Calculated properties

AlAsLi$_4$O$_6$ (C2, No. 5) by HSE → calculated smallest direct band-gap energy E$_g$,dir 6.43 eV, calculated fundamental gap including spin–orbit effects 6.17 eV
KNaTeO3·3H2O (No. 159) by HSE → calculated smallest direct band-gap energy E$_g$,dir 5.48 eV, calculated fundamental gap including spin–orbit effects 5.43 eV, calculated minimum vertical band gap in the presence of SOC 5.45 eV
Cl$_7$Cs$_3$Ge$_2$ (I4/mmm, No. 139) by HSE → calculated smallest direct band-gap energy E$_g$,dir 1.82 eV, calculated fundamental gap including spin–orbit effects 1.76 eV
TlErCr2O8 (P-3m1) by HSE (remark: 4f levels left out) → calculated smallest direct band-gap energy E$_g$,dir 3.97 eV, calculated fundamental gap including spin–orbit effects 3.84 eV, calculated minimum vertical band gap in the presence of SOC 3.96 eV
MoF$_4$ (molybdenum tetrafluoride) (Fmmm, No. 69) by HSE → calculated smallest direct band-gap energy E$_g$,dir 2.18 eV
C$_{16}$H$_{17}$ClO$_2$Sn (Cc, No. 9) by HSE → calculated smallest direct band-gap energy E$_g$,dir 5.45 eV, calculated fundamental gap including spin–orbit effects 5.42 eV, calculated minimum vertical band gap in the presence of SOC 5.44 eV
CuHgIS (Pna2$_1$, No. 33) by HSE → calculated smallest direct band-gap energy E$_g$,dir 1.80 eV, calculated fundamental gap including spin–orbit effects 1.74 eV, calculated minimum vertical band gap in the presence of SOC 1.74 eV
Be$_2$Br$_5$Rb (C2, No. 5) by HSE → calculated smallest direct band-gap energy E$_g$,dir 6.08 eV, calculated fundamental gap including spin–orbit effects 5.91 eV, calculated minimum vertical band gap in the presence of SOC 5.91 eV